Calculated properties

| Crystal | Functional | Remark | Barrier to cross the sheet from its most stable binding site [eV] |
|---|---|---|---|
| isolated W atom on defective free-standing ML GaSe (one V_Se, upper face) | rev-vdW-DF2 on r²SCAN+rVV10 geometries | not checked against measurements; assumes that the spin changes freely; leaving the opening costs more | 5.03 |